First-principles data

formula	system	theory	remark	result
Ga0.875In0.125N/Ga0.875Al0.125N heterojunction, (0001) orientation, at the in-plane lattice constant of GaN	-	HSE06+SOC	this method failed a lab check: barrier for holes	valence band discontinuity ΔEv (positive if higher in Ga0.875In0.125N) 0.242 eV
Al(001) on VSi-ended V3Si(001) (A15 structure)	-	r2SCAN+rVV10	this method failed its lab check	work of separation (WoS) 3.15 J/m^2; work of adhesion (lesser of the work of separation and twice the metal surface energy) 2.39 J/m^2; contact angle 0 degrees
hexagonal Ta3AlC2(0001) grown on rhombohedral MgTiO3(01-12)	-	r2SCAN+rVV10	this method failed a lab check: work of separation	work of interfacial separation 2.39 J/m^2
N-on-As or N-on-P substitutional defect at the interface of In0.5Ga0.5P on (001) GaAs	1.56×10¹⁴ per cm²	HSE06	-	segregation energy E_seg from the GaAs interior -0.20 eV; segregation energy E_seg from the In0.5Ga0.5P interior -0.01 eV; site-energy difference ΔE (In0.5Ga0.5P interior − GaAs interior) -0.19 eV; band offset shift (In0.5Ga0.5P − GaAs) 0.01 eV